Simulation summary

With hybrid DFT (HSE06), we obtain for the Al–Si complex (AlY–SiY) in cubic yttria (Ia-3) (charge 0, spin 1/2, on the Y site with 6 O at a mean 2.28 Å and the Y site with 6 O at a mean 2.28 Å, about C1 symmetry, nucleus: O with 4 Y at 2.22 to 2.30 Å, 4.18 Å from the atom with the most spin) (remark: this charge is never the stable one; the sign means little, as η is near 1) a quadrupole coupling eQVzz/h of ¹⁷O of -0.76 MHz and a field-gradient asymmetry η of 0.97.
Calculations on the Si–W complex (SiHf–WHf) in HZO (Pc) (polar orthorhombic phase, Hf and Zr in alternate (001) planes, charge -1, spin 3/2, about C1 symmetry, nucleus: O with 1 Si at 1.67 Å and 2 Zr at 2.16 to 2.32 Å, 3.15 Å from the atom with the most spin) with r2SCAN on HSE06 geometries yield a quadrupole coupling eQVzz/h of ¹⁷O of -4.55 MHz and a net spin on the atom (in its Voronoi cell) of 0.031 electrons.
Calculations on Ca on Hf's site next to Si on Hf's site in monoclinic HfO2 (P21/c) (charge -1, spin 1/2, about C1 symmetry, nucleus: O with 1 Si at 1.83 Å and 2 Hf at 2.12 Å, 2.48 Å from the atom with the most spin) with r2SCAN on HSE06 geometries (remark: this charge is never the stable one) yield a quadrupole coupling eQVzz/h of ¹⁷O of -2.68 MHz and a net spin on the atom (in its Voronoi cell) of 0.023 electrons.
Calculations on the N–Y complex (NO–YGe) in alpha-quartz germania (charge +1, spin 1/2, about C1 symmetry, nucleus: O with 1 Ge at 1.70 Å and 1 Y at 2.05 Å, 3.3 Å from the atom with the most spin) with r2SCAN on HSE06 geometries (remark: a lower, rearranged state exists) yield a quadrupole coupling eQVzz/h of ¹⁷O of -5.70 MHz and a net spin on the atom (in its Voronoi cell) of 0.012 electrons.